First-principles data

| compound | symmetry | functional | result |
|---|---|---|---|
| AgCuIn2S2Te2 | C2 | HSE06 | ΔEf -0.47 eV atom⁻¹ |
| Ge3P4 | P-43m | r2SCAN | ρ 3.986 g/cc; average nearest-neighbor distance ⟨dNN⟩ 2.354 Å; cell parameter a 5.222 Å; average nearest-neighbor distance at the 4-coordinate Ge site 2.354 Å |